Simulation summary

1. WSi<sub>2</sub> (I4/mmm), F at an interstitial site, in equilibrium with F<sub>2</sub> at 1 bar, compound phases excluded: RPBE on rescaled r²SCAN geometries (remark: not checked against measurements) log10 of the equilibrium concentration of dissolved F in atoms per host atom at 100 °C -47.6, log10 of the equilibrium concentration of dissolved F in atoms per host atom at 400 °C -28.1, log10 of the equilibrium concentration of dissolved F in atoms per host atom at 800 °C -19.0
2. MoC (P-6m2), F at an interstitial site, HF and H<sub>2</sub> partial pressures of 1 bar each, compound formation neglected: RPBE on rescaled r²SCAN geometries (remark: not checked against measurements) log10 of the equilibrium concentration of dissolved F in atoms per host atom at 100 °C -76.9, log10 of the equilibrium concentration of dissolved F in atoms per host atom at 400 °C -44.6, log10 of the equilibrium concentration of dissolved F in atoms per host atom at 800 °C -29.6
3. W<sub>2</sub>C (P-31m), F at an interstitial site, in equilibrium with F<sub>2</sub> at 1 bar, compound phases excluded: RPBE on rescaled r²SCAN geometries (remark: not checked against measurements) log10 of the equilibrium concentration of dissolved F in atoms per host atom at 100 °C -13.9, log10 of the equilibrium concentration of dissolved F in atoms per host atom at 400 °C -9.6, log10 of the equilibrium concentration of dissolved F in atoms per host atom at 800 °C -7.6